{"compound": "Nb2Co2In", "space_group": "P4/mbm", "method": "PBEsol", "formation energy [eV/atom]": -0.17}
{"compound": "alpha-Sr2CrO4", "method": "LDA", "remark": "doubtful: it includes the strain energy of another functional's geometry", "formation energy [eV/atom]": -2.93}
{"compound": "WMo2Co2", "space_group": "I4mm", "method": "r²SCAN+rVV10", "remark": "doubtful: it includes the strain energy of another functional's geometry", "formation energy [eV/atom]": 0.12}
{"compound": "ZnInNO", "space_group": "Pmc21", "method": "r2SCAN", "formation energy [eV/atom]": -0.84}
{"compound": "Ag6Ni2RhAu3", "space_group": "Cmmm", "method": "LDA", "remark": "doubtful: it includes the strain energy of another functional's geometry", "formation energy [eV/atom]": 0.19}
{"compound": "Zr3N2", "space_group": "Immm", "method": "r²SCAN+SOC", "formation energy [eV/atom]": -1.61}
{"compound": "Ni3PtSi4Ge4", "space_group": "I4/mmm", "method": "PBEsol", "formation energy [eV/atom]": -0.36}
{"compound": "Co8Ni2Pt", "space_group": "C2/m", "method": "HSE06", "remark": "doubtful: it includes the strain energy of another functional's geometry", "formation energy [eV/atom]": -0.17}
{"compound": "ordered Mg0.2Cd0.8Se", "space_group": "I-4", "method": "r2SCAN", "formation energy [eV/atom]": -0.90}
{"compound": "La3AuAl3Si2", "space_group": "P-62m", "method": "PBEsol", "formation energy [eV/atom]": -0.66}
{"compound": "La3PdGa3Ge2", "space_group": "P-62m", "method": "MS0", "remark": "doubtful: it includes the strain energy of another functional's geometry", "formation energy [eV/atom]": -0.82}
{"compound": "ScSeCl", "space_group": "Pmmn", "method": "LDA", "remark": "doubtful: it includes the strain energy of another functional's geometry", "formation energy [eV/atom]": -2.00}
{"compound": "Ag2CdSiSeTe3", "space_group": "Cm", "method": "PBEsol", "formation energy [eV/atom]": -0.16}
{"compound": "Sr2NbN3", "space_group": "C2/c", "method": "MACE-MPA-0 (machine-learned potential)", "formation energy [eV/atom]": -1.11}
{"compound": "In3Ga2Al3P8", "space_group": "Pm", "method": "PBEsol", "formation energy [eV/atom]": -0.37}
{"compound": "SrAg3Ga", "space_group": "I4mm", "method": "PBEsol", "formation energy [eV/atom]": -0.22}
{"compound": "Cr6N2AsP", "space_group": "I-42m", "method": "WC", "remark": "doubtful: it includes the strain energy of another functional's geometry", "formation energy [eV/atom]": -0.53}
{"compound": "Hf3TiS4Se4", "space_group": "Cm", "system": "sheet, 1 layer", "method": "rev-vdW-DF2", "remark": "doubtful: it includes the strain energy of another functional's geometry", "formation energy [eV/atom]": -1.38}
{"compound": "C-type Lu2Si2O7", "method": "SevenNet-0 (machine-learned potential)", "formation energy [eV/atom]": -3.32}
{"compound": "Cu3Au5In", "space_group": "Imm2", "method": "PET-MAD-S 1.6 (machine-learned potential)", "formation energy [eV/atom]": -0.04}
{"compound": "In3Ga2As4Sb", "space_group": "Cm", "method": "PBEsol+D3", "remark": "doubtful: it includes the strain energy of another functional's geometry", "formation energy [eV/atom]": -0.20}
{"compound": "Cs2LiIrBr6", "space_group": "P-3m1", "method": "rSCAN", "remark": "doubtful: it includes the strain energy of another functional's geometry", "formation energy [eV/atom]": -1.46}
{"compound": "ScHfCu", "space_group": "I4mm", "method": "r²SCAN+SOC", "remark": "doubtful: it includes the strain energy of another functional's geometry", "formation energy [eV/atom]": -0.09}
{"compound": "ZrTiN", "space_group": "C2/m", "method": "vdW-DF-C09", "remark": "doubtful: it includes the strain energy of another functional's geometry", "formation energy [eV/atom]": -1.55}